r2SCAN meta-GGA run on ordered SrTe0.2Se0.8 (I4/mmm, tetragonal), under 1 GPa pressure (remark: without LO-TO splitting) finished: maximum zone-center phonon frequency (no LO-TO splitting) = 184 cm⁻¹
HSE06 hybrid DFT run on HfMo2C2N (P3m1) (remark: doubtful: it includes the strain energy of another functional's geometry) finished: enthalpy of formation = -0.43 eV per atom
HSE06 hybrid DFT run on Mg2Cd2S3Se (P3m1) finished: lowest Γ-point phonon frequency excluding acoustic modes (imaginary reported as negative) = 34.63 cm⁻¹
HSE06 hybrid DFT run on Cu2CdSiTe3S (Cm, monoclinic) finished: maximum zone-centre phonon frequency ω_max of the modelled cell = 454.1 cm⁻¹, ΔH_mix relative to Cu2CdSiS4 (I-42m) and Cu2CdSiTe4 (I-42m) = 26.69 meV/atom